Calculated properties

Q: What does DFT-r2SCAN give for tetragonal Ga1 Pd3 Pt12 in P4/mmm, tetragonal?
A: The dNN(Pt–Ga) is 2.74 Å, the nearest-neighbour Pt–Pt distance is 2.74 Å and the dNN(Pd–Pt) is 2.78 Å.